Simulation summary

DFT-r2SCAN gives Ti4Rh2Pt2CuAg3Al4 (I-42m) a density of states N(E) averaged over approximately EF ± 0.4 eV of 0.552 states/eV per atom and an E_mix (ref. Ti2RhPtCu2Al2 and Ti2RhPtAg2Al2, both P-4m2) of 5.016 meV per atom.

HISS gives a neutral Rh-on-Al antisite (next to 10 Al and 1 Ru) in RuRhAl12 (Amm2) (28-atom cell) a density of states N(E) averaged over approximately EF ± 0.4 eV of 0.214 states/eV per atom.

SCAN+rVV10 gives monoclinic cerium niobate a density of states N(E) averaged over approximately EF ± 0.4 eV of 0.745 states/eV per atom, a DOS spin polarization near EF of 90.89 % and a maximum local spin moment of 0.769 μ_B.

optB88-vdW predicts that neutral interstitial Ti in LaTi2Ir2 (I4/mmm) (supercell size: 25 atoms) has a density of states N(E) averaged over approximately EF ± 0.4 eV of 0.815 states/eV per atom.